Calculated properties

compound & symmetry & system & functional & remark & result \\
\hline
monoclinic HfO$_{2}$ & P2$_{1}$/c & W–C defect pair ($\mathrm{W_{Hf}}$–$\mathrm{C_{O}}$), lowest-energy configuration for each charge state & DD-r2SCAN & the supercell may bias an open shell's anisotropy; not checked against measurements & slope of the formation energy with tensile biaxial strain in the (001) plane (charge -1, Fermi level at the valence band top) 18 meV/%; slope of the formation energy with tensile strain under uniaxial stress along [100] (charge -1, Fermi level at the valence band top) -58 meV/% \\
beta-Ga$_{2}$O$_{3}$ & - & Li–Fe defect pair ($\mathrm{Li_{i}}$–$\mathrm{Fe_{Ga}}$), lowest-energy configuration for each charge state & DD-r2SCAN & the supercell may bias an open shell's anisotropy; not checked against measurements & slope of the formation energy with tensile biaxial strain in the (001) plane (charge 0) -231 meV/%; slope of the formation energy with tensile strain under uniaxial stress along [100] (charge 0) -111 meV/% \\